Simulation summary

Within GGA-PBEsol, Sc<sub>Ag</sub> in chalcopyrite AgInTe<sub>2</sub> (1-in-8 replacement) is found to have a substitution energy E<sub>sub</sub> of -0.49 eV.
Within DFT-LDA, Ba<sub>2</sub>SrS<sub>3</sub>(001) surface (Immm) (film 13.2 angstroms in thickness) is found to have a CBM depth below vacuum of 2.12 eV.
Within r²SCAN, Mg<sub>Al</sub> (next to 2 P and 2 Sb) in Ga<sub>6</sub>Al<sub>2</sub>P<sub>7</sub>Sb (P1) (1-in-4 replacement) is found to have a unit-cell edge length a of 3.865 angstrom, a lattice constant b of 8.832 angstrom, a lattice parameter c of 10.45 angstrom, an average of the 4 shortest interatomic distances from the doping site of 2.588 angstrom and a ΔV/V (per-atom volumes) of 0.418 %.
SrZnO<sub>2</sub> (P3<sub>1</sub>21) was studied in rigid-ion Morse (force field), where its elastic stiffness coefficient c<sub>44</sub> equals 26.30 GPa, its VRH Poisson's ratio equals 0.364, its speed of sound (longitudinal, polycrystalline) equals 4.932 km s⁻¹, its transverse elastic wave velocity in the polycrystal equals 2.278 km s⁻¹ and its Debye temperature from elastic constants equals 306.6 K.
Neutral V<sub>N</sub> (site 1 of 2) in Y<sub>3</sub>Sc<sub>2</sub>AlN<sub>6</sub> (C2/m) (supercell size: 36 atoms) was studied in r²SCAN, where its mean radial displacement of the defect's first coordination shell (positive outward) equals 0.089 angstrom and its displacement d<sub>max</sub> of the most displaced host atom equals 0.215 angstrom.
Within GGA-PBEsol, Co<sub>Au</sub> in β-Ti<sub>3</sub>Au (25% Co substitution) is found to have an electronic DOS in a window of about ±0.4 eV centered on the Fermi energy of 1.178 states/eV per atom.
Within GGA-PBEsol, Ga<sub>3</sub>NPSb(11-20) surface (P3m1) (film 7.5 angstroms in thickness) is found to have a VBM depth below vacuum of 4.78 eV.
Within OFR2, a neutral Ca vacancy in Ca2Pt6Si3 (P31m) (33-atom cell) is found to have an electronic DOS in a window of about ±0.4 eV centered on the Fermi energy of 0.406 states/eV per atom.
Within r²SCAN, rock salt SrS(110) surface (film 4.2 angstroms in thickness) is found to have a VBM depth below vacuum of 4.79 eV.
VGa<sub>2</sub>Al<sub>8</sub>(001) surface (P-1) (film 6.9 angstroms in thickness) was studied in MS-B86bl (remark: doubtful: it includes the strain energy of another functional's geometry), where its specific surface energy equals 1.01 J m⁻².
Within GGA-PBEsol, CaNbB<sub>4</sub> (P6/mmm) is found to have a lowest zone-center optical phonon frequency (negative if imaginary) of 209.9 cm-1.
Within GGA-PBEsol, a neutral Co-on-Cu antisite in ScCoCuSn (F-43m) (32-atom cell) is found to have a spin polarization around the Fermi energy of -2.16 %, a net spin magnetic moment per cell of 1.235 Bohr magnetons and a highest spin magnetic moment among all atomic sites of 0.473 Bohr magnetons.